## gaseous MgCpF
PBE0-D3(BJ) results
central-atom-to-ligand Mg-C distance: 2.294 Å
central-atom-to-ligand Mg-F distance: 1.758 Å
IAO partial charge of the central Mg atom: 1.79 e
QTAIM atomic charge q(Mg) at the central atom: 1.73 e